First-principles data

InGaZnO4 in the amorphous state, Zn atom (bonded to 4 O; 3.43 Å from the defect) at an O vacancy holding one H (charge +1; as H on metal; the missing O was bonded to 1 In and 3 Zn; nearest metals Zn at 1.8 Å, Zn at 2.0 Å, In at 2.2 Å, Zn at 2.6 Å and Ga at 3.3 Å) | HSE06 on r2SCAN geometries (remark: such values missed their lab check; a learned potential made the glass) | C_Q(⁶⁷Zn): 19.8 MHz
In-Ga-Zn oxide (amorphous, 1:3:2 metal atomic ratio), Zn atom (bonded to 4 O at 1.97 to 2.11 Å), pristine, quenched model 4 | r2SCAN with semicore states (remark: such values missed their lab check; a learned potential made the glass; the sign means little, as η is near 1) | C_Q(⁶⁷Zn): 15.9 MHz